Computed values

* RuCuZnAl (Pmmm, no. 47): r2SCAN resistivity times mean free path along worst axis 15.5 ×10⁻¹⁶ Ω m²